compound & symmetry & functional & theoretical band gap [eV] \\
\hline
Na$_{2}$ThP$_{2}$ & P$\bar{3}$m1 & DFT-HSE06 & 1.98 \\